{"compound": "gas-phase reaction TiBr(OMe)3 → Ti(OMe)3 + Br", "method": "a collision-limit estimate on r2SCAN-D4//PBE0-D3(BJ)", "remark": "not checked against measurements", "upper-limit estimate of log10(k∞ / s⁻¹) at T = 200 °C": -24.2, "upper-limit estimate of log10(k∞ / s⁻¹) at T = 300 °C": -16.9, "upper-limit estimate of log10(k∞ / s⁻¹) at T = 400 °C": -11.8}
{"compound": "gas-phase reaction In(SiH3)Cl2 → InCl2 + SiH3", "method": "a collision-limit estimate on CCSD(T)//PBE0-D3(BJ)", "remark": "not checked against measurements", "upper-limit estimate of log10(k∞ / s⁻¹) at T = 200 °C": -10.4, "upper-limit estimate of log10(k∞ / s⁻¹) at T = 300 °C": -5.5, "upper-limit estimate of log10(k∞ / s⁻¹) at T = 400 °C": -2.0}
{"compound": "gas-phase reaction ZnCpMe → ZnMe + Cp", "method": "a collision-limit estimate on CCSD(T)//PBE0-D3(BJ)", "remark": "not checked against measurements", "upper-limit estimate of log10(k∞ / s⁻¹) at T = 200 °C": -17.7, "upper-limit estimate of log10(k∞ / s⁻¹) at T = 300 °C": -11.3, "upper-limit estimate of log10(k∞ / s⁻¹) at T = 400 °C": -6.7}
{"compound": "gas-phase reaction Cr(PF3)5 → Cr(PF3)4 + PF3", "method": "a collision-limit estimate on r2SCAN-D4//PBE0-D3(BJ)", "remark": "not checked against measurements", "upper-limit estimate of log10(k∞ / s⁻¹) at T = 200 °C": -0.8, "upper-limit estimate of log10(k∞ / s⁻¹) at T = 300 °C": 2.7, "upper-limit estimate of log10(k∞ / s⁻¹) at T = 400 °C": 5.2}
{"compound": "gas-phase reaction [RhCl(CO)2]2 → 2 RhCl(CO)2", "method": "a collision-limit estimate on r2SCAN-D4//PBE0-D3(BJ)", "remark": "not checked against measurements", "upper-limit estimate of log10(k∞ / s⁻¹) at T = 200 °C": -6.7, "upper-limit estimate of log10(k∞ / s⁻¹) at T = 300 °C": -2.0, "upper-limit estimate of log10(k∞ / s⁻¹) at T = 400 °C": 1.3}
{"compound": "gas-phase reaction LaCp2(SiH3) → LaCp2 + SiH3", "method": "a collision-limit estimate on ωB97M-V//PBE0-D3(BJ)", "remark": "not checked against measurements", "upper-limit estimate of log10(k∞ / s⁻¹) at T = 200 °C": -10.7, "upper-limit estimate of log10(k∞ / s⁻¹) at T = 300 °C": -5.6, "upper-limit estimate of log10(k∞ / s⁻¹) at T = 400 °C": -2.1}
{"compound": "gas-phase reaction Rh(iPr-amd)(CO)2 → Rh(iPr-amd)(CO) + CO", "system": "iPr-amd: N,N'-diisopropylacetamidinato", "method": "a collision-limit estimate on CCSD(T)//PBE0-D3(BJ)", "remark": "not checked against measurements", "upper-limit estimate of log10(k∞ / s⁻¹) at T = 300 °C": -1.2, "upper-limit estimate of log10(k∞ / s⁻¹) at T = 400 °C": 1.7}
{"compound": "the gas-phase reaction Zr(allyl)Cl3 → ZrCl3 + allyl", "method": "a collision-limit estimate on r2SCAN-D4//PBE0-D3(BJ)", "remark": "not checked against measurements", "upper-limit estimate of log10(k∞ / s⁻¹) at T = 400 °C": -0.8}
{"compound": "the gas-phase reaction La(C5Me5)3 → La(C5Me5)2 + C5Me5", "method": "a collision-limit estimate on ωB97M(2)//PBE0-D3(BJ)", "remark": "not checked against measurements; the functionals disagree widely", "upper-limit estimate of log10(k∞ / s⁻¹) at T = 200 °C": -10.1, "upper-limit estimate of log10(k∞ / s⁻¹) at T = 300 °C": -4.4, "upper-limit estimate of log10(k∞ / s⁻¹) at T = 400 °C": -0.3}
{"compound": "gas-phase reaction InCl2(NSi2H6) → InCl2 + NSi2H6", "system": "NSi2H6: disilylamido", "method": "a collision-limit estimate on r2SCAN-D4//PBE0-D3(BJ)", "remark": "not checked against measurements", "upper-limit estimate of log10(k∞ / s⁻¹) at T = 400 °C": -2.2}
{"compound": "gas-phase reaction YMeCl2 → YCl2 + Me", "method": "a collision-limit estimate on ωB97M(2)//PBE0-D3(BJ)", "remark": "not checked against measurements", "upper-limit estimate of log10(k∞ / s⁻¹) at T = 200 °C": -13.8, "upper-limit estimate of log10(k∞ / s⁻¹) at T = 300 °C": -8.5, "upper-limit estimate of log10(k∞ / s⁻¹) at T = 400 °C": -4.7}
{"compound": "gas-phase reaction Mg(C5Me5)2 → Mg(C5Me5) + C5Me5", "method": "a collision-limit estimate on r2SCAN-D4//PBE0-D3(BJ)", "remark": "not checked against measurements", "upper-limit estimate of log10(k∞ / s⁻¹) at T = 200 °C": -11.6, "upper-limit estimate of log10(k∞ / s⁻¹) at T = 300 °C": -5.9, "upper-limit estimate of log10(k∞ / s⁻¹) at T = 400 °C": -2.0}